Computed values

CdHgS2 in P-4m2, #115, (1 0 0) slab, slab thickness = 14.5 Å by HSE06 => VBM depth below vacuum 6.27 eV
KNa2AsI6 in R3, #146 by DD-r2SCANH => calculated largest energy gap near the Fermi level 4.192 eV, calculated occupied-unoccupied gap 4.192 eV